Cr6CoRh (P-4m2), (2,2) superlattice by r2SCAN meta-GGA (remark: doubtful) => theoretical density 8.232 g cm⁻³, average nearest-neighbor distance ⟨dNN⟩ 2.310 Å, cell parameter a 4.569 Å, length of lattice vector c 9.156 Å, average distance from Rh to its 12 nearest neighbors 2.586 Å, average distance from Co to its 12 nearest neighbors 2.527 Å
InCrFBrCl (Pmmm), 1 + 1 superlattice by r2SCAN meta-GGA => theoretical density 4.484 g cm⁻³, average nearest-neighbor distance ⟨dNN⟩ 2.506 Å, cell parameter a 3.960 Å, lattice parameter b 5.184 Å, length of lattice vector c 5.434 Å, average distance from Br to its 2 nearest neighbors 2.717 Å
Sc3Bi2Te (P-3m1) by r2SCAN meta-GGA => theoretical density 7.078 g cm⁻³, average nearest-neighbor distance ⟨dNN⟩ 2.978 Å, cell parameter a 4.221 Å, length of lattice vector c 10.34 Å, average distance from Bi to its 6 nearest neighbors 2.982 Å
Zn2Hg4TeSSe4 (Cm), 1 + 1 superlattice by r2SCAN meta-GGA => theoretical density 7.100 g cm⁻³, average nearest-neighbor distance ⟨dNN⟩ 2.506 Å, cell parameter a 7.394 Å, lattice parameter b 12.74 Å, length of lattice vector c 6.993 Å, conventional unit-cell parameter β 90.56 degrees
MnRuAs2P2 (P2/m), 1 + 1 superlattice by r2SCAN meta-GGA (remark: doubtful) => theoretical density 6.684 g cm⁻³, cell parameter a 5.223 Å, lattice parameter b 2.903 Å, length of lattice vector c 6.027 Å, average distance from As to its 4 nearest neighbors 2.399 Å
FeCoPd3 (R3m) by DFT (PBEsol) => theoretical density 10.81 g cm⁻³, average nearest-neighbor distance ⟨dNN⟩ 2.590 Å, cell parameter a 2.679 Å, length of lattice vector c 32.18 Å, average distance from Pd to its 12 nearest neighbors 2.676 Å
La2Ir3NiAs2P2 (P-4m2), (1,1) superlattice by r2SCAN meta-GGA => theoretical density 10.59 g cm⁻³, average nearest-neighbor distance ⟨dNN⟩ 2.569 Å, cell parameter a 4.284 Å, length of lattice vector c 9.613 Å, average distance from P to its 4 nearest neighbors 2.432 Å, average distance from As to its 4 nearest neighbors 2.476 Å
Zr2Ge (I4/mcm) by r2SCAN meta-GGA => theoretical density 7.046 g cm⁻³, average nearest-neighbor distance ⟨dNN⟩ 2.807 Å, cell parameter a 6.668 Å, length of lattice vector c 5.408 Å, average distance from Ge to its 10 nearest neighbors 2.827 Å
FeMoCoPt (P4/nmm), 1 + 1 superlattice by DFT (PBEsol) => theoretical density 13.02 g cm⁻³, average nearest-neighbor distance ⟨dNN⟩ 2.592 Å, cell parameter a 3.730 Å, length of lattice vector c 7.441 Å, average distance from Fe to its 12 nearest neighbors 2.600 Å, average distance from Mo to its 12 nearest neighbors 2.671 Å
Fe3Pd2Pt2Ni (I4mm), (1,1) superlattice by DFT (PBEsol) => theoretical density 13.07 g cm⁻³, average nearest-neighbor distance ⟨dNN⟩ 2.629 Å, cell parameter a 3.790 Å, length of lattice vector c 14.68 Å, average distance from Pd to its 12 nearest neighbors 2.650 Å, average distance from Pt to its 12 nearest neighbors 2.653 Å
Ti2NbMo3 (C2/m) by r2SCAN meta-GGA => theoretical density 8.115 g cm⁻³, average nearest-neighbor distance ⟨dNN⟩ 2.700 Å, cell parameter a 10.11 Å, lattice parameter b 3.178 Å, length of lattice vector c 6.460 Å, conventional unit-cell parameter β 110.1 degrees
SrLiP (P-6m2) by r2SCAN meta-GGA => theoretical density 3.088 g cm⁻³, average nearest-neighbor distance ⟨dNN⟩ 2.735 Å, cell parameter a 4.283 Å, length of lattice vector c 4.249 Å, average distance from Li to its 3 nearest neighbors 2.473 Å
La2Pd2Cu (Cmmm) by r2SCAN meta-GGA => theoretical density 7.909 g cm⁻³, average nearest-neighbor distance ⟨dNN⟩ 2.773 Å, cell parameter a 4.159 Å, lattice parameter b 14.35 Å, length of lattice vector c 3.899 Å, average distance from Cu to its 2 nearest neighbors 2.642 Å
La2Pd2Ga4SiGe (Pmn21), (2,2) superlattice by r2SCAN meta-GGA (remark: doubtful: the cells may differ in a second way, such as a distortion that only some of them made, so their differences needn't come from the stated change) => theoretical density 7.471 g cm⁻³, average nearest-neighbor distance ⟨dNN⟩ 2.655 Å, cell parameter a 4.272 Å, lattice parameter b 8.514 Å, length of lattice vector c 10.63 Å, average distance from Si to its 5 nearest neighbors 2.513 Å
Rh2SnSiS2 (P-1), (4,4) superlattice by r2SCAN meta-GGA => theoretical density 6.705 g cm⁻³, average nearest-neighbor distance ⟨dNN⟩ 2.355 Å, cell parameter a 6.023 Å, lattice parameter b 6.049 Å, length of lattice vector c 11.45 Å, average distance from Sn to its 4 nearest neighbors 2.590 Å
YCu2Ni2In (P-4m2), (2,2) superlattice by r2SCAN meta-GGA => theoretical density 8.341 g cm⁻³, average nearest-neighbor distance ⟨dNN⟩ 2.622 Å, cell parameter a 5.017 Å, length of lattice vector c 7.091 Å, average distance from Ni to its 6 nearest neighbors 2.497 Å, average distance from Cu to its 6 nearest neighbors 2.519 Å
YLuCr2O8 (Pmma), (2,2) superlattice by r2SCAN meta-GGA => theoretical density 5.277 g cm⁻³, average nearest-neighbor distance ⟨dNN⟩ 1.801 Å, cell parameter a 7.080 Å, lattice parameter b 7.078 Å, length of lattice vector c 6.227 Å, average distance from Y to its 8 nearest neighbors 2.353 Å
Co4NiPt (Pmn21), (2,2) superlattice by DFT (PBEsol) => theoretical density 12.03 g cm⁻³, average nearest-neighbor distance ⟨dNN⟩ 2.440 Å, cell parameter a 3.553 Å, lattice parameter b 5.040 Å, length of lattice vector c 7.545 Å, average distance from Pt to its 12 nearest neighbors 2.541 Å
ScGaNb2O8 (P2), (1,1) superlattice by HSE06 hybrid DFT => theoretical density 5.347 g cm⁻³, average nearest-neighbor distance ⟨dNN⟩ 1.919 Å, cell parameter a 4.711 Å, lattice parameter b 5.638 Å, length of lattice vector c 5.010 Å, conventional unit-cell parameter β 90.22 degrees
LaNiSnN (P4/nmm) by r2SCAN meta-GGA => theoretical density 7.539 g cm⁻³, average nearest-neighbor distance ⟨dNN⟩ 2.294 Å, cell parameter a 3.907 Å, length of lattice vector c 9.530 Å, average Sn nearest-neighbor distance 2.172 Å
In4AlBP2Bi4 (C222), (2,2) superlattice by r2SCAN meta-GGA => theoretical density 6.494 g cm⁻³, average nearest-neighbor distance ⟨dNN⟩ 2.569 Å, cell parameter a 6.150 Å, lattice parameter b 18.89 Å, length of lattice vector c 12.28 Å, average distance from Al to its 4 nearest neighbors 2.755 Å
AlGaSSe2 (Pmm2), (2,2) superlattice by HSE06 hybrid DFT => theoretical density 3.441 g cm⁻³, average nearest-neighbor distance ⟨dNN⟩ 2.297 Å, cell parameter a 6.999 Å, lattice parameter b 6.999 Å, length of lattice vector c 11.30 Å, average distance from Ga to its 4 nearest neighbors 2.398 Å
SiGe (P21), (2,2) superlattice by HSE06 hybrid DFT => theoretical density 4.335 g cm⁻³, average nearest-neighbor distance ⟨dNN⟩ 2.401 Å, cell parameter a 5.782 Å, lattice parameter b 5.781 Å, length of lattice vector c 6.926 Å, conventional unit-cell parameter β 90.48 degrees
RuPtCoNi2Al3 (R3m), (1,1) superlattice by DFT (PBEsol) => theoretical density 9.217 g cm⁻³, average nearest-neighbor distance ⟨dNN⟩ 2.488 Å, cell parameter a 4.117 Å, length of lattice vector c 20.38 Å, average distance from Ru to its 8 nearest neighbors 2.496 Å, average distance from Pt to its 8 nearest neighbors 2.565 Å